Simulation summary

tetragonal SrS₂(112) covered by hexagonal MoS₂(0001)
functional: r²SCAN+rVV10 with HSE06 band edges
VBO (MoS₂ − SrS₂): -0.70 eV
CBO (MoS₂ − SrS₂): -1.63 eV